Computed values

With ωB97M-V without VV10//ωB97X-D3(BJ), we obtain for gaseous AgCl(PH3) (name: chloro(phosphine)silver) an electric dipole moment of 8.63 D.